Simulation summary

adsorbed CH3NH2 on ε-TaN(10-11) (N termination) | rev-vdW-DF2 | minimum adsorbate–surface N–Ta distance: 2.28 Å | C-H bond length of the adsorbed species: 1.10 Å | C-N bond length of the adsorbed species: 1.49 Å | N-H bond length of the adsorbed species: 1.03 Å